At the DFT (PBEsol) level, a neutral F vacancy (4-fold site) in Li2BF5 [I41/amd] (32-atom cell, from the pure elements) shows a ΔEf of 6.89 eV.
At the PET-OMat-S (machine-learned potential) level, V_Ca (q = 0) (14-fold site) in anti-K2NiF4-type Ca₄Bi₂O (pure-element reservoirs, 35-atom supercell) shows a ΔEf of 2.62 eV.
According to HSE06 hybrid DFT, Y_Mg (q = 0) (site 1 of 3) in tetragonal CaMg₅Y₄ [P4/mmm] (pure-element reservoirs, 40-atom supercell) (remark: doubtful: it includes the strain energy of another functional's geometry) has a ΔEf of 1.02 eV.
At the HSE06 hybrid DFT level, V_Si (q = 0) in tetragonal TaSiC₂ [P4̄m2] (pure-element reservoirs, 32-atom supercell) (remark: doubtful: it includes the strain energy of another functional's geometry) shows a ΔEf of 5.75 eV.